DFT results

With LAK ΔSCF on r2SCAN geometries, we obtain for an O atom (of a hydroxyl; neighbours Zn at 2.08 Å (which has 4 O), In at 2.22 Å (6 O), In at 2.25 Å (6 O); H at 0.971 Å; 0.97 Å from the defect) at interstitial H (charge +1; as a hydroxyl; nearest metals In at 2.7 Å, Zn at 2.8 Å, In at 2.8 Å, In at 3.1 Å and In at 3.1 Å) in InGaZnO$_{4}$ (amorphous, quench rate = 270 K/ps) (remark: a learned potential made the glass; includes a lasting rearrangement of the glass; without the cell's charged background, about 0.2 eV higher per unit of positive charge) a core-level O 1s binding-energy shift (relative to its element's mean in the defect-free film) of 1.62 eV.
With PBEsol ΔSCF on HSE06 geometries, we obtain for an O atom (bonded to 1 H at 0.98 Å, 1 Ga at 1.84 Å and 1 Zn at 1.99 Å; bonded to the added H; 1.7 Å into the amorphous InGa3Zn2O8 from the interface) at a Ga vacancy with added 2 H (charge -1; 2.4 Å into the amorphous InGa3Zn2O8 from the interface) in a stack of amorphous InGa$_{3}$Zn$_{2}$O$_{8}$ capped with amorphous Al$_{2}$O$_{3}$ (remark: atoms' shifts narrowly missed their lab check; one small model of the interface; includes a wider rearrangement of the stack) a core-level O 1s binding-energy shift (relative to the same atom without the defect) of 0.60 eV, an initial-state part of the O 1s shift (relative to the same atom without the defect) of 0.00 eV and a final-state (screening) part of the O 1s shift (relative to the same atom without the defect) of 0.60 eV.
With r2SCAN ΔSCF, we obtain for an O atom (bonded to 5 Ti at 2.08 to 2.33 Å; 0.1 Å from the defect's centre; in the electrode's outer plane) at an N vacancy (in the electrode's outer plane) in a stack of MIM structure with a monoclinic ZrO$_{2}$(010) dielectric, TiN(001) electrodes and 5.5 × 10¹⁴ cm⁻² of excess O (remark: atoms' shifts narrowly missed their lab check; one small model of the interface; includes a wider rearrangement of the stack; atoms move off their sites) a core-level O 1s binding-energy shift (relative to the same atom without the defect) of 0.48 eV.
With r2SCAN ΔSCF, we obtain for an O atom (neighbours Ga at 1.90 Å (which has 4 O), Zn at 1.97 Å (4 O), Zn at 2.00 Å (4 O), Zn at 2.13 Å (5 O)) in amorphous oxide with a metal composition of In:Ga:Zn = 2:1:2 (defect-free, quenched sample 3) (remark: not checked against measurements; a learned potential made the glass) a core-level O 1s binding-energy shift (relative to its element's mean in the defect-free film) of 0.52 eV.